Calculated properties

Within PBE, the (11-20) surface of Ga2NAs (P3m1) (5.4 Å film) is found to have an ionization energy of 5.05 eV.
The (110) surface of LiBO2 (I-42d) (4.5 Å film) was studied in PW91, where its ionization energy equals 6.20 eV.
Sr<sub>2</sub>Ge(010) (Pnma) (10.2 Å slab) was studied in revPBE+D3, where its ionization energy equals 1.43 eV.
Sr<sub>2</sub>NI(11-20) (R-3m) (5.9 Å slab) was studied in PBEsol+D3(BJ), where its ionization energy equals 2.30 eV.